{"formula": "Al(N(CH3)3) adsorbed on Rh(111) precovered with 9.9 AlCl per nm²", "case": "surface cell area 1.01 nm²", "xc": "optB88-vdW//rev-vdW-DF2", "remark": "the same calculation in rev-vdW-DF2 missed its lab check on clean surfaces; the surface itself rearranges; the layer rearranges into a higher form than its reference, and a lower one may exist; an adsorbed state may be short-lived", "formation energy referenced to solid Al and gas-phase CH4, NH3 and H2 [eV]": 1.74, "change in adsorbate binding energy from the clean surface (positive = weakened, negative = strengthened) [eV]": 1.98}
{"formula": "CC(C)O on the (100) surface of iridium", "xc": "RPBE//rev-vdW-DF2", "remark": "the same calculation in rev-vdW-DF2 missed its lab check", "energy of formation from CH4(g), H2O(g) and H2(g) [eV]": 5.46}
{"formula": "H adsorbed as a single atom on Ru(0001) carrying 2.5 C5H4CH3 fragments/nm²", "case": "surface cell area 1.59 nm²", "xc": "rev-vdW-DF2", "remark": "this method missed its lab check on clean surfaces", "energy of formation from H2(g) [eV]": -0.60}